DFT results

1. La$_4$NbAs$_2$Te (No. 10), on the lattice of La4SbAs2Te: r2SCAN+SOC DOS within ~0.2 eV of E$_F$ 1.018 states/eV per atom
2. SrCa$_3$Ge$_6$ (No. 6): HISS DOS within ~0.2 eV of E$_F$ 0.091 states/eV per atom
3. La$_2$Ni$_2$SnSiN$_2$ (No. 99): HSE DOS within ~0.2 eV of E$_F$ 0.354 states/eV per atom, Voigt–Reuss–Hill shear modulus 56.09 GPa, Young's modulus E in the Hill approximation 147.0 GPa, single-crystal elastic constant C11 168.6 GPa, single-crystal elastic constant C12 105.9 GPa, single-crystal elastic constant C13 96.03 GPa
4. PbNbF$_6$ (No. 225): WC (remark: doubtful: the average over energy may be far from the value at the Fermi level itself, and can even change the other way) DOS within ~0.2 eV of E$_F$ 1.859 states/eV per atom
5. Ba2AlBi5 (I4mm): GAM DOS within ~0.2 eV of E$_F$ 0.582 states/eV per atom
6. Nb$_2$Mo$_3$N$_5$ (No. 187): SCAN DOS within ~0.2 eV of E$_F$ 0.412 states/eV per atom
7. UReB$_3$ (No. 194): WC DOS within ~0.2 eV of E$_F$ 0.708 states/eV per atom
8. NbMo$_2$S$_3$Te$_2$Se (No. 8): r2SCAN+rVV10+SOC DOS within ~0.2 eV of E$_F$ 0.308 states/eV per atom